Computed values

formula  functional  remark  E^f[D^0] with fcc Pd as the Pd reservoir [eV]
Pd adatom on free-standing monolayer InSe  HSE  a hybrid suits the metal reservoir poorly; not checked against measurements  0.76